DFT results

Q: What does r2SCAN+D3(BJ)-ATM give for orthorhombic K₂VCl₃F (Immm) (remark: not the ground state)?
A: The net magnetic moment is 0.4 μB per atom.

Task: estimate the PBEsol+D3(BJ) result for tetragonal ordered Ga₀.₅Al₀.₅N (P4/mmm) (+2% isotropic strain within the (100) plane).
Answer: energy relative to the unstrained cell 13.05 meV/atom and mean in-plane stress, positive in tension 11.80 GPa

Q: What does r2SCAN+D3(BJ) give for ZnN6 (P21/c) (+0.5% biaxial strain in the (100) plane)?
A: The volume is 14 Å³ per atom.

Q: What does PBEsol+U+D4 give for CaCu2SiS4 (I-42m)?
A: The bulk modulus is 64 GPa.

Q: What does LDA+U give for tetragonal KCoO₂ (P4/nmm) (+2% biaxial strain parallel to (001), zero out-of-plane strain) (remark: not the ground state)?
A: The largest spin moment on one atom is 2.988 μB.

Q: What does vdW-DF3-opt2 give for orthorhombic ordered Zn₀.₅Cd₀.₅Se (Cmmm)?
A: The highest zone-centre vibration of the computed cell is 217.8 cm⁻¹ and the energy of mixing from CdSe and ZnSe in the P42/mnm structure is 8.618 meV/atom.

Task: estimate the DFT (PBEsol) result for hexagonal V₄In₃ (P6/mmm) (with the lattice vectors of Ti₄In₃).
Answer: calculated band gap 0.0 eV

Q: What does SCAN+rVV10 give for CuAu-I Ga₀.₅Al₀.₅As (P = 8 GPa)?
A: The calculated smallest direct gap is 1.584 eV.

Task: estimate the r2SCAN meta-GGA result for rhombohedral OsTlCl₆ (R3̄m) (remark: doubtful).
Answer: mean electron effective mass 2.66 electron masses

Q: What does DFT (PBEsol) give for rhombohedral SrPtCuZn (R3m)?
A: The formation energy is -0.5 eV per atom.

Q: What does PET-OMat-S (machine-learned potential) give for tetragonal CoAl₃ (P4/mmm)?
A: The volume is 14 Å³ per atom.

Q: What does HSE06 hybrid DFT give for triclinic gallium (Ga) (P1̄)?
A: The calculated band gap is 0.0 eV.
Experiment gives Ga (Cmce) a band gap of 0 eV (a metal, no gap).